Cu2SiS3 in Cmc21
functional: derived from AMSET without the carriers' screening of phonons (r²SCAN's bands fitted to HSE06's, with spin-orbit coupling), and from the phonons' Boltzmann equation (r²SCAN)
peak n-type ZT at 600 K with the lattice thermal conductivity scaled from 300 K: 0.365